First-principles data

When the (023) Hf₄GaN₂ surface (space group Cmcm, orthorhombic) is calculated with DFT (PBEsol), the surface energy is 2.1 J/m². When the (010) NdTaO₄ surface (space group C2/c, monoclinic) is calculated with r2SCAN+rVV10 (remark: 4f levels left out), the semilocal electron affinity is 2.84 eV and the semilocal ionisation energy is 7.43 eV. We ran an optimally tuned hybrid with spin-orbit coupling on Ba₃Te₂O₉ (space group P6₃/mmc, hexagonal) and found that its calculated band gap is 5.5 eV. We ran r2SCAN+rVV10 on Ba₃Bi₄ (space group Cmcm, orthorhombic) and found that its elongation of the equilibrium shape is 1.08, its flatness of the equilibrium shape is 1.02, its share of the equilibrium shape on its main form of face is 24 %, its mean surface energy of the equilibrium shape is 0.523 J/m², its formation energy of a 5 nm particle is -0.822 eV per atom and its sphericity of the equilibrium shape is 0.96. When the (110) surface of diamond-cubic Ge (space group Fd-3m) is calculated with r2SCAN meta-GGA, the surface energy is 1.2 J/m². Measurements on Ge (Fd-3m) find a surface energy of 1.06 J/m² ({111} implied). When TbRuCu (space group Imma, orthorhombic) is calculated with r2SCAN meta-GGA, the density is 10.59 g/cm³, the energy above competing phases is -14 meV/atom and the states at Fermi level is 0.56 per eV per atom. When Fe₂Pd₅ (space group C2/c, monoclinic) is calculated with r2SCAN meta-GGA, the shear modulus is 50 GPa and the Young's modulus is 138 GPa. When TlSbTe2 (space group R-3m) is calculated with r2SCAN meta-GGA, the energy of the cheapest swap of two unlike atoms is 0.88 eV.